Computed values

- Al2 O8 Ra1 Si2 (#147): r²SCAN shifted to the HSE06 gap refractive index n (λ → ∞) 1.56, ε∞ 2.45, index of refraction at 589 nm 1.58, Δn (long-wavelength limit) 0.006, birefringence value (Δn) at λ = 589 nm 0.007, Abbe number (νd) 74
- Pd3 Sc2 (#63): DFT-r2SCAN average Bader volume of Sc 10.5 Å^3, average Bader volume of Pd 21.5 Å^3